DFT results

a dielectric-dependent hybrid + SOC gives the calcium stannate–lead titanate heterointerface grown on Sr0.5Ca0.5HfO3(001) (remark: this method failed a lab check: barrier for electrons) a CBO (PbTiO3 relative to CaSnO3) of -0.431 eV.
r²SCAN+rVV10 predicts that Fm-3m BaO(100) on Cmm2 V2MoO8(100) has an interface separation energy of 2.21 J/m^2, a closest atomic contact across the interface of 1.84 Å and an interface dipole of -3.64 eV.
r²SCAN+rVV10 predicts that ScPt3(100) (Pm-3m)/alumina(0001) (R-3c), coincidence cell 2 has a closest atomic contact across the interface of 2.18 Å and an interface dipole of 0.807 eV.
r²SCAN+rVV10 gives Fm-3m Au(110) on Pnma MoO3(100) (remark: this method failed a lab check: work of separation) an interface separation energy of 0.525 J/m^2.
r2SCAN predicts that orthorhombic KY3ThCoNi2C9 in Pmn2_1, orthorhombic has a ΔH_f of -0.3 eV atom⁻¹.
r²SCAN+rVV10 with HSE06 band edges gives the potassium magnesium fluoride (100) (Pm-3m)/zinc sulfide (110) (F-43m) heterojunction a VBO (KMgF3 relative to ZnS) of -3.43 eV and a CBO (KMgF3 relative to ZnS) of 2.96 eV.
r2SCAN gives hexagonal LuBO3 in P6_3/m, hexagonal an ε_misfit on GaN(0001) (best match with symmetry retained) of 1.1 %, a smallest commensurate supercell area on GaN(0001) with strain ≤ 2% of 35 Å², an in-plane strain for the best simple symmetry-conserving match to (0001)-oriented GaN of 1.1 % and an ε_misfit on GaN(0001) (best simple lattice match) of 1.1 %.
r²SCAN+rVV10 with HSE06 band edges predicts that a molybdenum phosphide (10-11) (P-6m2)/boron(10-11) (R-3m) Schottky contact (remark: this method failed a lab check: a barrier's change between two metals on one substrate) has a Schottky barrier Φ_n of 1.34 eV and a Schottky barrier Φ_p of 0.712 eV.
r²SCAN+rVV10 gives P-421c Pd4Se(100) on R-3c GaF3(10-11) (remark: this method failed a lab check: work of separation) an interface separation energy of 1.01 J/m^2.
r²SCAN+rVV10 gives silver subfluoride (01-11) (P-3m1)/lanthanum oxytelluride (103) (I4/mmm) a closest atomic contact across the interface of 2.30 Å and an interface dipole of 0.997 eV.
r2SCAN gives orthorhombic Ta4NiP in Pmc2_1, orthorhombic an atomic volume of 16 Å3/atom.
HSE06 + SOC gives In0.8125Ga0.1875As/Al0.25Ga0.75As0.75Sb0.25 on InP(001) a CBO (Al0.25Ga0.75As0.75Sb0.25 relative to In0.8125Ga0.1875As) of 0.575 eV, a VBO (In0.8125Ga0.1875As relative to Al0.25Ga0.75As0.75Sb0.25) of -0.0977 eV, a calculated band gap E_g of In0.8125Ga0.1875As of 0.421 eV and a calculated band gap E_g of Al0.25Ga0.75As0.75Sb0.25 of 0.899 eV.
a dielectric-dependent hybrid + SOC predicts that the β-(InxGa1−x)2O3 (x = 0.125)–β-AlGaO3 heterointerface grown on β-Al0.25Ga1.75O3(010) (remark: this method failed a lab check: barrier for holes) has a VBO (β-In0.25Ga1.75O3 relative to β-AlGaO3) of -0.0290 eV.
a dielectric-dependent hybrid + SOC predicts that the β-Al0.5In0.25Ga1.25O3–β-AlInxGa1−xO3 (x = 0.5) heterointerface grown on β-Ga2O3(010) (remark: this method failed a lab check: barrier for holes) has a VBO (β-Al0.5In0.25Ga1.25O3 relative to β-AlIn0.5Ga0.5O3) of 0.160 eV.
r²SCAN+rVV10 gives antimony(0001) (R-3m)/barium fluoride (111) (Fm-3m) (remark: this method failed a lab check: work of separation) an interface separation energy of 0.327 J/m^2.
r²SCAN+rVV10 gives R-3 MgPdF6(0001) on R-3c Al2O3(0001), fit 2 an interface separation energy of 1.78 J/m^2, a closest atomic contact across the interface of 1.95 Å and an interface dipole of 1.95 eV.
r²SCAN+rVV10 predicts that P-3m1 PtSe2(0001) on P-3m1 La2O2S(01-11) (remark: this method failed a lab check: work of separation) has an interface separation energy of 0.406 J/m^2.
r²SCAN with hybrid band edges predicts that 4H-SiC covered by amorphous Al0.8Si0.2O0.97N0.42 (remark: a learned potential made the glass; this method failed a lab check: barrier for electrons) has a CBO (Al0.8Si0.2O0.97N0.42 relative to 4H-SiC) of 1.25 eV.
r²SCAN+rVV10 gives calcium fluoride (111) (Fm-3m)/Ba3P2O8(0001) (R-3m) an interface separation energy of 0.272 J/m^2, a closest atomic contact across the interface of 2.73 Å and an interface dipole of 0.466 eV.
r²SCAN+rVV10 gives HgCdTe2(100) (P-4m2) [zincblende (110)]/alumina(01-12) (R-3c) an interface separation energy of 0.532 J/m^2, a closest atomic contact across the interface of 2.39 Å and an interface dipole of 0.0641 eV.
r²SCAN+rVV10 predicts that Fm-3m Cu(111) on P63/mmc BN(0001) (remark: this method failed a lab check: work of separation) has an interface separation energy of 0.510 J/m^2.
r²SCAN+rVV10 gives Ce(111) on YF3(111) (β-YF3 structure) (remark: this method failed a lab check: a work of adhesion's change between two substrates) a work of interfacial separation per unit area of 0.990 J/m^2, an effective work of adhesion min(W_sep, 2γ_metal) of 0.988 J/m^2 and a wetting angle θ of 108 deg.
r²SCAN+rVV10 with HSE06 band edges predicts that the scandium nitride (100) (Fm-3m)/niobium pentoxide (111) (C2/c) heterojunction has a VBO (ScN relative to Nb2O5) of 2.76 eV and a CBO (ScN relative to Nb2O5) of -0.420 eV.
r²SCAN+rVV10 predicts that lanthanum scandate (001) with a tungsten(110) overlayer has an interface distance d_int of 1.46 Å.